Calculated properties

Crystal; Space group; Theory; Heat of formation [eV/atom]; measured
tetragonal TiNbCu; P4/nmm; DFT-r2SCAN; -0.07; -
tetragonal BaNbO2N; P4/mmm; DFT-r2SCAN; -2.46; -
orthorhombic Y6Rh5Au; Cmmm; DFT-r2SCAN; -0.87; -
HgCoCl4; P-42c; r2SCAN+U+rVV10; -0.83; -
monoclinic NpBr4; P2/c; r2SCAN+rVV10; -1.58; NpBr4 (C2/m): formation enthalpy -183 kcal/mol (298 K)
monoclinic Li2CaHfSe4; P2/m; DFT-r2SCAN; -1.68; -
orthorhombic Zr2RhZn; Amm2; DFT-r2SCAN; -0.55; -
Ba4PdZn; C2/c; DFT-r2SCAN; -0.23; -
rhombohedral MgGa2HfO6; R3; DFT-r2SCAN; -2.71; -
monoclinic La4GeTeS2; P2/m; r2SCAN+rVV10; -1.96; -
La3P2Te; Immm; r2SCAN+rVV10; -1.86; -
orthorhombic MoPdPt; Pmmn; DFT-r2SCAN; -0.24; -